Computed values

DFT (r2SCAN) predicts that Rh<sub>6</sub>IrCu (P4/mmm, tetragonal) has a colour CIELAB (L*) of 91, a colour CIELAB (a*) of 0.00, a colour CIELAB (b*) of 3 and a colour CIELAB (C*) of 3.
DFT (r2SCAN) gives YAuIn<sub>3</sub> (I4mm, tetragonal) a colour CIELAB (L*) of 83, a colour CIELAB (a*) of 0.00, a colour CIELAB (b*) of -2 and a colour CIELAB (C*) of 2.
DFT (r2SCAN) gives YCoBC (P4/nmm, tetragonal) a colour CIELAB (L*) of 74, a colour CIELAB (a*) of 3, a colour CIELAB (b*) of -2 and a colour CIELAB (C*) of 4.
DFT (r2SCAN) predicts that Ca<sub>3</sub>MgPt<sub>8</sub> (R3m, rhombohedral) has a colour CIELAB (L*) of 80, a colour CIELAB (a*) of 3, a colour CIELAB (b*) of 1 and a colour CIELAB (C*) of 3.